Within ωB97M-V/SMD//B3LYP-D4, the oxidation of the In–P bond in the InP cluster model In(OH)₂(H₂O)-PH₂ by H₂O₂ in aqueous solution (extra explicit H2O: 4, etchant: 1 mol/L, reaction type: multistep oxidation) (remark: this method missed its lab check; probably too high, as this functional overestimates saddles with a long O-O bond; includes the metal's uptake of water; the metal may hold too few waters) is found to have a G(TS1) − G(separated reactants), P-O forms, O-O breaks, 2 H transfers, 25 °C of 102.3 kJ mol⁻¹.
Within ωB97M-V/SMD//B3LYP-D4, the reaction of F⁻ with the Si(SiH₃)₃–Br cluster model of halogen-etched Si that breaks the Si–Br bond in water (1 extra explicit H2O, 1 M etchant, associative mechanism) (remark: this method missed its lab check; no saddle was found, so a constrained structure stands in for it; in ωB97M-V/SMD it lies below a neighboring minimum, so is no barrier from that side; with so few waters the separated reactants lie too high, so the etchant seems too reactive) is found to have a ΔG‡(TS1) vs. separated reactants (Si–F formation, 25 °C) of 17.4 kJ mol⁻¹.
Within LC-ωPBE-D3(BJ)/SMD//B3LYP-D4, the aqueous cleavage of the Hf-O bond of Hf(OH)3-OAl(OH)2(H2O) (a cluster model of doped or mixed HfO2) by H2O2 (keeping its O-O bond) (3 further explicit waters, etchant at 1 mol/L, a path on which the metal first binds the new group) (remark: this method missed its lab check; includes the metal's uptake of water; the metal may hold too few waters; forms with a further bridge, which can be much lower, were left out) is found to have a ΔG‡(TS1) vs. separated reactants (Hf–O formation, 25 °C) of -46.2 kJ mol⁻¹ and a Gibbs free energy of TS3 (3 H transfers) relative to the separated reactants at 25 °C of -55.7 kJ mol⁻¹.
Within ωB97M-V/C-PCM//B3LYP-D4, Si-O bond breaking by H₃PO₄(aq) in SiO₂ modeled as a Si(OH)₃-OSiH₃ cluster (4 additional explicit water molecules, 1 M etchant, associative mechanism) (remark: this method missed its lab check; in ωB97M-V/SMD it lies below a neighboring minimum, so is no barrier from that side) is found to have a G_rel of the Si–O bond-forming, H-transfer transition state TS1 (25 °C, zero at separated reactants) of 47.4 kJ mol⁻¹.
the aqueous cleavage of the Ge-Si bond of GeH3-SiH3 (a cluster model of SiGe) by F⁻ with NH4⁺ (3 further explicit waters, etchant at 1 mol/L, its parts already together, direct path with no adduct) was studied in PBE0-D3(BJ)/SMD//B3LYP-D4 (remark: this method missed its lab check; no saddle was found, so a constrained structure stands in for it), where its relative Gibbs free energy of TS1 (Ge-F bond making, Ge-Si bond breaking, 25 °C, separated reactants = 0) equals 164.2 kJ mol⁻¹ and its Gibbs energy at 25 °C of the second transition state, where the germanium–oxygen bond forms, referenced to infinitely separated reactants equals 167.7 kJ mol⁻¹.
Within LC-ωPBE-D3(BJ)/SMD//B3LYP-D4, the aqueous cleavage of the Ge-O bond of Ge(GeH3)(OH)2-OGeH3 (a cluster model of germanium's native oxide) by H2O2 (keeping its O-O bond) (3 additional explicit water molecules, 1 M etchant, associative mechanism) (remark: this method missed its lab check; in ωB97M-V/SMD it lies below a neighboring minimum, so is no barrier from that side) is found to have a free energy of activation from the separated reactants to the first transition state at 25 °C (Ge–O bond formation with 2 hydrogen transfers) of 78.9 kJ mol⁻¹, a TS2 free energy referenced to the free reactants (H-transfer step, T = 25 °C) of 77.8 kJ mol⁻¹ and a Gibbs free energy of TS3 (Ge-O bond cleavage) relative to the separated reactants at 25 °C of 49.9 kJ mol⁻¹.
the aqueous oxidation of the Ge-Ge bond of GeH(GeH3)(OH)-GeH3 (a cluster model of germanium) by H2O2 with HCl (3 further explicit waters, etchant at 1 mol/L, its parts already together, multistep oxidation) was studied in PBE0-D3(BJ)/SMD//B3LYP-D4 (remark: this method missed its lab check; no saddle was found, so a constrained structure stands in for it), where its ΔG‡(TS1) vs. separated reactants (Ge–O formation, 25 °C) equals 20.7 kJ mol⁻¹.
Within LC-ωPBE-D3(BJ)/SMD//B3LYP-D4, the aqueous reaction between the NH₂O⁻ anion and SiF₃-CH₂SiH₃ (a cluster analogue of SiC or SiCO) that breaks the Si–C linkage (3 additional explicit water molecules, 1 M etchant, associative mechanism) (remark: this method missed its lab check; no saddle was found, so a constrained structure stands in for it) is found to have a free energy of activation from the separated reactants to the first transition state at 25 °C (Si–O bond formation with 2 hydrogen transfers) of 43.5 kJ mol⁻¹.
the aqueous cleavage of the Si-C bond of SiF3-CH2CH2SiH3 (a cluster model of SiC or SiCO) by OH⁻ (3 further explicit waters, etchant at 1 mol/L, associative path) was studied in ωB97M-V/C-PCM//B3LYP-D4 (remark: this method missed its lab check; no saddle was found, so a constrained structure stands in for it), where its G_rel of the Si–O bond-forming, H-transfer transition state TS1 (25 °C, zero at separated reactants) equals 40.9 kJ mol⁻¹.
Within DLPNO-CCSD(T)/CBS//B3LYP-D4 plus ωB97M-V/SMD solvation, Si-N bond breaking by HF₂⁻(aq) in SiCN modeled as a SiF₃-NHCH₃ cluster (3 additional explicit water molecules, 1 M etchant, associative mechanism) (remark: this method missed its lab check; no saddle was found, so a constrained structure stands in for it; in ωB97M-V/SMD it lies below a neighboring minimum, so is no barrier from that side) is found to have a ΔG‡(TS1) vs. separated reactants (Si–F formation, 25 °C) of 28.0 kJ mol⁻¹.
HF-assisted aqueous H₂O₂ oxidation of Si-H in the Si(SiH₃)F₂-H model cluster of silicon (stepwise oxidation by 1 molar preassociated etchant with 3 added explicit waters) was studied in ωB97M-V/C-PCM//B3LYP-D4 (remark: this method missed its lab check; in ωB97M-V/SMD it lies below a neighboring minimum, so is no barrier from that side), where its G_rel of the Si–O bond-forming, H-transfer transition state TS1 (25 °C, zero at separated reactants) equals 42.5 kJ mol⁻¹.
aqueous Si–H oxidation of SiH₃-H with ClO⁻ as the oxidizing agent (extra explicit H2O: 3, etchant: 1 mol/L, reaction type: multistep oxidation) was studied in PBE0-D3(BJ)/SMD//B3LYP-D4 (remark: this method missed its lab check; no saddle was found, so a constrained structure stands in for it), where its ΔG‡(TS1) vs. separated reactants (Si–O formation, 25 °C) equals 58.6 kJ mol⁻¹.
Within LC-ωPBE-D3(BJ)/SMD//B3LYP-D4, the aqueous reaction of OH⁻ and N(CH₃)₄⁺ with Si(NH₂)F₂-NHSiH₃ (a model cluster for Si3N4) that breaks the Si–N bond (explicit solvation by 3 extra waters, 1 molar etchant in preassociated form, associative channel) (remark: this method missed its lab check; the vibrations don't confirm a saddle) is found to have a G_rel of the Si–O bond-forming, H-transfer transition state TS1 (25 °C, zero at separated reactants) of 41.0 kJ mol⁻¹.
Within ωB97M-V/C-PCM//B3LYP-D4, acidic Si–O hydrolysis (cluster: Si(OH)₃-OSiH₃, model for: SiO₂, etchant: aq. H₃O⁺) (4 additional explicit water molecules, 1 M etchant, associative mechanism) (remark: this method missed its lab check; in ωB97M-V/SMD it lies below a neighboring minimum, so is no barrier from that side; probably too high, as the hydronium must stay beside the bond) is found to have a ΔG‡(TS1) vs. separated reactants (Si–O formation, 25 °C) of 64.3 kJ mol⁻¹ and a TS2 free energy referenced to the free reactants (H-transfer step, T = 25 °C) of 82.1 kJ mol⁻¹.
the oxidation of the Si–Ge bond in the SiGe cluster model Si(GeH₃)(SiH₃)(OH)-GeH₃ by H₂O₂ in aqueous solution (extra explicit H2O: 3, etchant: 1 mol/L, reaction type: multistep oxidation) was studied in r2SCAN-D4/SMD//B3LYP-D4 (remark: this method missed its lab check; in ωB97M-V/SMD it lies below a neighboring minimum, so is no barrier from that side), where its G_rel of the Si–O bond-forming, H-transfer transition state TS1 (25 °C, zero at separated reactants) equals 56.3 kJ mol⁻¹.
the oxidation of the Ge–Si bond in the SiGe cluster model GeH₂(SiH₃)-SiH₃ by H₂O₂ in aqueous solution (extra explicit H2O: 2, etchant: 1 mol/L, reaction type: multistep oxidation) was studied in LC-ωPBE-D3(BJ)/SMD//B3LYP-D4 (remark: this method missed its lab check; in ωB97M-V/SMD it lies below a neighboring minimum, so is no barrier from that side), where its free energy of activation from the separated reactants to the first transition state at 25 °C (Si–O bond formation with 2 hydrogen transfers) equals 125.5 kJ mol⁻¹.
Within LC-ωPBE-D3(BJ)/SMD//B3LYP-D4, the aqueous oxidation of the Si-Ge bond of Si(OH)3-Ge(GeH3)3 (a cluster model of SiGe) by HO2⁻ (3 further explicit waters, etchant at 1 mol/L, multistep oxidation) (remark: this method missed its lab check) is found to have a ΔG‡(TS1) vs. separated reactants (Si–O formation, 25 °C) of 22.4 kJ mol⁻¹, a free energy of the adduct intermediate relative to the isolated reactants at 25 °C of 2.3 kJ mol⁻¹, a Gibbs free energy of TS2 (Ge–O bond formation, Si–Ge and O–O bond cleavage, H transfer) relative to the separated reactants at 25 °C of 31.5 kJ mol⁻¹ and a G(product complex) − G(separated reactants) at 25 °C of -446.2 kJ mol⁻¹.
Sn-O bond breaking by H₃PO₄(aq) in SnO₂ modeled as a SnF₃-OSn(OH)₃ cluster (plus 3 explicit H2O, etchant conc. 1 M, route beginning with attachment of the incoming group to the metal) was studied in PBE0-D3(BJ)/SMD//B3LYP-D4 (remark: this method missed its lab check; no saddle was found, so a constrained structure stands in for it; includes the metal's uptake of water; the metal may hold too few waters; forms with a further bridge, which can be much lower, were left out), where its ΔG‡(TS1) vs. separated reactants (Sn–O formation, 25 °C) equals -107.8 kJ mol⁻¹ and its ΔG‡(TS2) with respect to the separated reactants for Sn–O bond scission at 25 °C equals -101.9 kJ mol⁻¹.
Within r2SCAN-D4/SMD//B3LYP-D4, the aqueous cleavage of the Ge-Si bond of Ge(OH)2-Si on an edge of a ten-atom cage cut from silicon and capped with H, as on a (100) face, with Si elsewhere (a cluster model of SiGe) by water (3 further explicit waters, in pure water, direct path with no adduct) (remark: this method missed its lab check; no saddle was found, so a constrained structure stands in for it) is found to have a G(TS1) − G(separated reactants) at 25 °C (forming Ge–O and breaking Ge–Si with H transfer) of 121.6 kJ mol⁻¹.
Si-Ge bond breaking by HF₂⁻(aq) in SiGe modeled as a SiF₃-Ge(GeH₃)₃ cluster (3 additional explicit water molecules, 1 M etchant, associative mechanism) was studied in ωB97M-V/C-PCM//B3LYP-D4 (remark: this method missed its lab check; no saddle was found, so a constrained structure stands in for it), where its ΔG‡(TS1) vs. separated reactants (Si–F formation, 25 °C) equals 41.1 kJ mol⁻¹.
Within r2SCAN-D4/SMD//B3LYP-D4, the aqueous cleavage of the Si-N bond of Si(NH2)2(OH)-N(SiH3)2 (a cluster model of silicon nitride) by H3PO4 with H3O⁺ (3 further explicit waters, etchant at 1 mol/L, its parts already together, associative path) (remark: this method missed its lab check; in ωB97M-V/SMD it lies below a neighboring minimum, so is no barrier from that side) is found to have a ΔG‡(TS1) vs. separated reactants (Si–O formation, 25 °C) of -14.9 kJ mol⁻¹.
the Ge–O cleavage reaction GeF₃–OSi(OH)₃ + H₂O₂ in water (germanium silicate cluster model, O–O bond unbroken) (3 additional explicit water molecules, 1 M etchant, associative mechanism) was studied in ωB97M-V/C-PCM//B3LYP-D4 (remark: this method missed its lab check; no saddle was found, so a constrained structure stands in for it), where its ΔG‡(TS1) vs. separated reactants (Ge–O formation, 25 °C) equals 19.6 kJ mol⁻¹.
Within LC-ωPBE-D3(BJ)/SMD//B3LYP-D4, the H₃O⁺ acid hydrolysis of the Si-H bond in Si(SiH₃)₂F-H in aqueous solution (Si cluster model) (3 additional explicit water molecules, 1 M etchant, associative mechanism) (remark: this method missed its lab check; no saddle was found, so a constrained structure stands in for it; probably too high, as the hydronium must stay beside the bond) is found to have a ΔG‡(TS1) vs. separated reactants (Si–O formation, 25 °C) of 75.7 kJ mol⁻¹.